ScLuLa₆O₂ (space group Fm3̄m, cubic) by HSE06 -> softest optical mode frequency at q = 0 (negative if unstable) 46.66 cm⁻¹
TiZr₂SSe₅ (space group Cm, monoclinic), at 0.5 GPa by rVV10 -> softest optical mode frequency at q = 0 (negative if unstable) -63.84 cm⁻¹
MgC₂ (space group C2/m, monoclinic) by r2SCAN -> softest optical mode frequency at q = 0 (negative if unstable) 153.0 cm⁻¹, average ε∞ 4.194, static refractive index n(0) averaged over directions 2.048
ZnSiAs2 (space group R3m), at 4.5 GPa by r2SCAN -> softest optical mode frequency at q = 0 (negative if unstable) 62.48 cm⁻¹
CdCsP (space group P6₃/mmc, hexagonal) by GAM -> softest optical mode frequency at q = 0 (negative if unstable) 20.90 cm⁻¹
CrC (space group Fm-3m), -1.6% biaxial strain in the (110) plane by PBEsol -> softest optical mode frequency at q = 0 (negative if unstable) 472.4 cm⁻¹
L10 IrTa by PET-OMat-S (machine-learned potential) -> softest optical mode frequency at q = 0 (negative if unstable) 117.9 cm⁻¹
Sn₂HfS₄Se₂ (space group Cm, monoclinic), (001) biaxial strain, ε = +2.4% by r²SCAN+D3(BJ) -> softest optical mode frequency at q = 0 (negative if unstable) 45.23 cm⁻¹
BrCl (space group Cmcm, orthorhombic), (100) biaxial strain, ε = +0.5% by HSE06+D3 -> softest optical mode frequency at q = 0 (negative if unstable) -130.8 cm⁻¹
hexagonal Pd2Ge (space group P-62m), +3.6% shear strain between [0001] and [11-20] by PBEsol -> softest optical mode frequency at q = 0 (negative if unstable) 60.96 cm⁻¹
GeSi₆C (space group P3m1, trigonal) by PET-OMat-S (machine-learned potential) -> softest optical mode frequency at q = 0 (negative if unstable) 75.57 cm⁻¹
AlMnSi (space group I4mm, tetragonal) by PET-OMat-S (machine-learned potential) -> softest optical mode frequency at q = 0 (negative if unstable) 291.5 cm⁻¹
SnAlMn (space group Pnma, orthorhombic), (001) biaxial strain, ε = -1.6% by HSE06 -> softest optical mode frequency at q = 0 (negative if unstable) 104.2 cm⁻¹
Hg₃Cd₃S₄Se₂ (space group P3m1, trigonal) by r2SCAN -> softest optical mode frequency at q = 0 (negative if unstable) 17.26 cm⁻¹
Ni₃Fe₂Mn (space group P4/mmm, tetragonal) by r2SCAN -> softest optical mode frequency at q = 0 (negative if unstable) 131.6 cm⁻¹
NaLiRaSnSe4 (space group I-4), +1.2% uniaxial strain along [001] by PBEsol -> softest optical mode frequency at q = 0 (negative if unstable) 52.91 cm⁻¹, average ε∞ 5.818, static refractive index n(0) averaged over directions 2.412, ne − no -0.015
PtTe2 (space group P-3m1), -0.5% uniaxial strain along [11-20] by PET-OMat-S (machine-learned potential) -> softest optical mode frequency at q = 0 (negative if unstable) 109.2 cm⁻¹
Sc₂Ca₂O₅ (space group P4/mmm, tetragonal) by PBEsol -> softest optical mode frequency at q = 0 (negative if unstable) -134.4 cm⁻¹, average ε∞ 4.423, static refractive index n(0) averaged over directions 2.103, ne − no -0.055
Al₂MgO₄ spinel, uniaxial [110] strain of +0.8% by PBEsol -> softest optical mode frequency at q = 0 (negative if unstable) 252.0 cm⁻¹, directionally averaged lattice thermal conductivity κL at 300 K 33.29 W/m·K, directionally averaged lattice thermal conductivity at 300 K without isotope scattering 33.67 W/m·K; vs measured: unstrained Al2MgO4 (spinel, Fd-3m): thermal conductivity = 0.15 W/(cm K) (single crystal, 298 K)
Sr5MgS6 (space group C2/m), +2.4% uniaxial strain along [010] by PET-OMat-S (machine-learned potential) -> softest optical mode frequency at q = 0 (negative if unstable) 56.52 cm⁻¹
GaBiF₆ (space group R3̄, rhombohedral), lattice fixed to that of BiInF₆ by r2SCAN -> softest optical mode frequency at q = 0 (negative if unstable) 75.34 cm⁻¹, average ε∞ 2.376, static refractive index n(0) averaged over directions 1.541, ne − no 0.046
Hg₄CdMg₂S₇ (space group R3m, rhombohedral) by r2SCAN -> softest optical mode frequency at q = 0 (negative if unstable) 16.79 cm⁻¹
MoNbN (space group P4/nmm, tetragonal), (001) biaxial strain, ε = +1% by r2SCAN -> softest optical mode frequency at q = 0 (negative if unstable) 138.2 cm⁻¹
TiBaF₆ (space group Cmme, orthorhombic) by r²SCAN+D3(BJ) -> softest optical mode frequency at q = 0 (negative if unstable) -73.22 cm⁻¹, average ε∞ 2.776, static refractive index n(0) averaged over directions 1.666